PBEsol run on ordered Hg0.25Zn0.75S0.25Te0.75 in P3m1, No. 156, (11-20)-oriented surface, 8.5 Å slab finished: conduction band minimum below the vacuum level = 3.8 eV